Computed values

According to r2SCAN+rVV10, the etch step (*O)3Si(SH) + HF(g) → (*O)3SiF + H2S(g) (HF replacing SH) on hydroxylated α-cristobalite SiO$_{2}$(101) (4.9 OH/nm², single silanols) (simulation box with 1.63 nm² in-plane area) (remark: not checked against measurements) has an adsorption energy of the pre-reaction complex (negative if exothermic) of -0.55 eV, a relative energy of the separated products (separated reactants = 0) of -0.74 eV, a ΔE on going from isolated reactants to isolated products at the preferred site among those tested of -0.84 eV, an energy of the adsorbed products relative to the separated reactants of -1.01 eV and an energy required to desorb the volatile reaction product of 0.26 eV. According to RPBE//r2SCAN+rVV10, the reaction NH3(g) → NH2* + H* (dissociative adsorption) at the two atoms of one dimer (bare Si and bare Si) on otherwise H-covered Si(001) with a (2×1) reconstruction (slab model with a 2.36 nm² lateral cell) (remark: not checked against measurements) has a precursor-state adsorption energy before reaction (negative = bound) of -0.92 eV and an E$_{rxn}$ (product vs. separated reactants) of -1.85 eV. According to rev-vdW-DF2//r2SCAN+rVV10, the reaction N-SiH2I* + NH2 → N-SiH2(NH2)* + I (ligand's substitution by a radical; following N-H* + SiH2I2 → N-SiH2I* + HI; the grafted Si is bonded to one NH of the surface) on β-Si3N4(0001) with 6.0 NH2 and 6.0 NH per nm² (1.50 nm² cell) (remark: not checked against measurements) has an energy of adsorption of the unreacted species (exothermic taken as negative) of -0.12 eV, a ΔE from infinitely separated reactants to infinitely separated products of -0.98 eV, a ΔE (separated reactants → adsorbed products, before desorption) of -1.51 eV and an energy cost of releasing the product molecule from the surface into the gas phase of 0.53 eV. According to rev-vdW-DF2//r2SCAN+rVV10, the reaction GeH4(g) → GeH3* + H* (dissociative adsorption) at the two atoms of one dimer (bare Si and bare Si) on clean Si(001)-2×1, with one As atom just under the site (2.36 nm² cell) (remark: not checked against measurements) has a precursor-state adsorption energy before reaction (negative = bound) of -0.40 eV and an E$_{rxn}$ (product vs. separated reactants) of -2.00 eV. According to rev-vdW-DF2//r2SCAN+rVV10, the ligand transfer F* + AlCl(CH3)2 → Cl* + AlF(CH3)2, which hands Cl to a top Zr atom (originally bonded to 6 F; already with 1 Cl in place of as many F) on ZrF$_{4}$ (β polymorph), (100) surface (periodic surface cell, 1.54 nm² in area) (remark: not checked against measurements) has an adsorption energy of the unreacted molecule (negative = exothermic) of -1.44 eV, a ΔE$_{r}$ from isolated reactants to desorbed products of 0.45 eV, a reaction energy before product desorption, relative to the separated reactants of -1.31 eV, a reaction energy of the product desorption step of 1.76 eV and an energy of reaction from isolated reactants to desorbed products, with the surface in its most stable structure found of 0.33 eV. At the rev-vdW-DF2//r2SCAN+rVV10 level, the ligand transfer F* + AlCl(CH3)2 → CH3* + AlFCl(CH3), which hands CH3 to a top Ga atom (originally bonded to 3 F and 2 O; already with 1 CH3 in place of as many F) on fluorinated β-Ga$_{2}$O$_{3}$(010) with 11.6 F/nm² (periodic surface cell, 1.37 nm² in area) (remark: not checked against measurements; the surface is metastable, as it has a lower form) shows an adsorption energy of the unreacted molecule (negative = exothermic) of -1.69 eV and a reaction energy before product desorption, relative to the separated reactants of -0.57 eV. At the rev-vdW-DF2//r2SCAN+rVV10 level, the reaction Si2H6(g) → SiH3* + SiH3* (dissociative adsorption) at two bonded surface atoms (bare Ge and bare Ge) on otherwise H-terminated Si(110) (slab model with a 1.25 nm² lateral cell) (remark: not checked against measurements) shows a precursor-state adsorption energy before reaction (negative = bound) of -0.39 eV and an E$_{rxn}$ (product vs. separated reactants) of -1.76 eV. According to RPBE//r2SCAN+rVV10, the reaction BH3(g) → BH2* + H* (dissociative adsorption; BH2 goes to the C atom and H to the Si atom) at two bonded surface atoms (bare Si and bare C) on otherwise H-covered 4H-SiC(11-20) (1.07 nm² cell) (remark: not checked against measurements; the adsorbed state is at another site) has a precursor-state adsorption energy before reaction (negative = bound) of -0.50 eV. According to RPBE//r2SCAN+rVV10, the reaction Cl(g) + H* → HCl(g) (abstraction by a radical) at a surface Si atom at a step's edge on H/Si(001)-(2×1) with unrebonded SB-type steps (slab model with a 4.73 nm² lateral cell) (remark: not checked against measurements; an electron probably moves on adsorption; other bonds change too; the surface has already gained unpaired spins) has a precursor-state adsorption energy before reaction (negative = bound) of -1.48 eV. At the HSE06-D3(BJ)//r2SCAN+rVV10 level, the reaction SiHCl3(g) → SiHCl2* + Cl* (dissociative adsorption) at the two atoms of one dimer (bare Si and bare Si) on hydrogen-covered Si(001)-(2×1) surface, apart from the reaction site, with one antimony atom directly underneath that site (slab model with a 2.36 nm² lateral cell) (remark: not checked against measurements) shows a precursor-state adsorption energy before reaction (negative = bound) of -0.57 eV and an E$_{rxn}$ (product vs. separated reactants) of -1.62 eV. At the rev-vdW-DF2//r2SCAN+rVV10 level, the etch step (*Ge)2(*GeH)GeH + HBr(g) → (*Ge)2GeHBr + *GeH2 (HBr breaking the Ge-Ge dimer bond) on Ge(100)-(2×1), with one H on each dimer atom (1.28 nm² cell) (remark: not checked against measurements) shows an adsorption energy of the pre-reaction complex (negative if exothermic) of -0.17 eV and an energy of reaction (infinitely separated reactants to product) of -0.69 eV. At the r2SCAN+rVV10 level, the reaction H2(g) → H* + H* (dissociative adsorption; H goes to the Ga adatom and H to the Ga rest atom) at an adatom and the nearest rest atom (bare Ga and bare Ga) on clean GaN(0001)-2×2 with Ga adatoms (1.05 nm² cell) (remark: not checked against measurements) shows a precursor-state adsorption energy before reaction (negative = bound) of -0.21 eV and an E$_{rxn}$ (product vs. separated reactants) of -1.28 eV. At the rev-vdW-DF2//r2SCAN+rVV10 level, the reaction O-SiMe2(NMe2)* + H2O → O-SiMe2(OH)* + HNMe2 (co-reactant's ligand exchange; following O-H* + SiMe2(NMe2)2 → O-SiMe2(NMe2)* + HNMe2; the grafted Si is bonded to one O of the surface) on hydroxylated monoclinic HfO2(-111), with 2.3 terminal OH and 2.3 bridging OH per nm² (1.31 nm² cell) (remark: not checked against measurements) shows a precursor-state adsorption energy before reaction (negative = bound) of -1.12 eV, a reaction energy after desorption of the gaseous product, relative to the separated reactants of 0.28 eV, a best-site reaction energy including product desorption, from separated reactants to separated products (best of the sites found) of -0.59 eV, a reaction energy ΔE, separated reactants → adsorbed products (before desorption) of -1.05 eV and an E$_{des}$ (product) of 1.33 eV. According to rev-vdW-DF2//r2SCAN+rVV10, the ligand transfer F* + TiCl4 → Cl* + TiFCl3, which hands Cl to a top Zn atom (originally bonded to 4 F and 1 O; already with 1 Cl in place of as many F) on fluorinated w-ZnO(10$\bar{1}$0) (11.9 F/nm²) (periodic surface cell, 1.34 nm² in area) (remark: not checked against measurements; the surface is metastable, as it has a lower form) has an adsorption energy of the unreacted molecule (negative = exothermic) of -0.39 eV, a ΔE$_{r}$ from isolated reactants to desorbed products of -0.63 eV, a reaction energy before product desorption, relative to the separated reactants of -1.19 eV and a reaction energy of the product desorption step of 0.56 eV. At the ωB97M-V//r2SCAN+rVV10 level, the etch step *ZrBr + HBr(g) → *ZrBr-Br + H (on 1 O) (HBr splitting its H-Br bond; once the site has reacted with 1 HBr) on bare monoclinic ZrO2(-111) (1.33 nm² cell) (remark: not checked against measurements) shows an adsorption energy of the unreacted molecule (negative = exothermic) of -0.58 eV. According to RPBE//r2SCAN+rVV10, the reaction RuCp2 → Ru(C5H5)* + C5H5* (dissociative adsorption) on Ru(0001)-(2×2)-O surface (0.25 ML, hcp sites) (slab model with a 1.01 nm² lateral cell) (remark: not checked against measurements) has a precursor-state adsorption energy before reaction (negative = bound) of 0.42 eV, an E$_{rxn}$ (product vs. separated reactants) of 1.65 eV and an E(product, best site found) − E(separated reactants) of 0.47 eV. According to r2SCAN+rVV10, the ligand transfer F* + SiCl4 → Cl* + SiFCl3, which hands Cl to a top In atom (originally bonded to 3 O and 3 F) on fluorinated bixbyite In2O3(111), with 3.4 F per nm² (1.78 nm² cell) (remark: not checked against measurements) has an adsorption energy of the unreacted molecule (negative = exothermic) of -0.50 eV, a ΔE$_{r}$ from isolated reactants to desorbed products of -0.93 eV, a reaction energy before product desorption, relative to the separated reactants of -1.49 eV and a reaction energy of the product desorption step of 0.57 eV. According to rev-vdW-DF2//r2SCAN+rVV10, the etch step *AlF + *NH + HCl(g) → *AlF-Cl + *NH-H (HCl splitting its H-Cl bond over AlF and NH) on AlN(10-10), with one F on each top Al and one H on each top N (0.93 nm² cell) (remark: not checked against measurements) has an adsorption energy of the pre-reaction complex (negative if exothermic) of -0.37 eV and an energy of reaction (infinitely separated reactants to product) of 1.64 eV. At the RPBE//r2SCAN+rVV10 level, the ligand transfer F* + BCl3 → Cl* + BFCl2, which hands Cl to a top Y atom (originally bonded to 8 F) on YF$_{3}$ (010) (periodic surface cell, 1.66 nm² in area) (remark: not checked against measurements) shows an adsorption energy of the unreacted molecule (negative = exothermic) of 0.32 eV, a ΔE$_{r}$ from isolated reactants to desorbed products of -0.24 eV, a reaction energy before product desorption, relative to the separated reactants of 0.14 eV and a reaction energy of the product desorption step of -0.38 eV. At the r2SCAN+rVV10 level, the reaction H2S(g) → SH* + H* (dissociative adsorption) at two atoms of one trimer (bare As and bare As) on bare InAs(111)B surface in its (2×2) phase (slab model with a 1.92 nm² lateral cell) (remark: not checked against measurements) shows a precursor-state adsorption energy before reaction (negative = bound) of -0.24 eV. According to r2SCAN+rVV10, the reaction SiMe2(NMe2)2 → SiMe2(NMe2)* + NMe2* (dissociative adsorption) on bare α-Al2O3(0001) (1.37 nm² cell) (remark: not checked against measurements) has a precursor-state adsorption energy before reaction (negative = bound) of -2.51 eV, an E$_{rxn}$ (product vs. separated reactants) of -2.62 eV and an E(product, best site found) − E(separated reactants) of -3.01 eV.